Simulation summary

1. clean alpha-phase Al₂O₃(0001) substrate after MoOCl₄ adsorption, non-dissociative adsorption, θ = 0.73 nm⁻²: r²SCAN+rVV10 (remark: partly dissociated, with a bond stretched by over 18%; a bond of the surface opens) shortest Cl(adsorbate)-Al(surface) bond length 2.19 Å, shortest O(adsorbate)-Al(surface) bond length 1.93 Å, shortest Mo(adsorbate)-O(surface) bond length 1.79 Å, largest change in d(Mo–Cl) from the free to the adsorbed molecule 0.559 Å, largest change in d(Mo–O) from the free to the adsorbed molecule 0.073 Å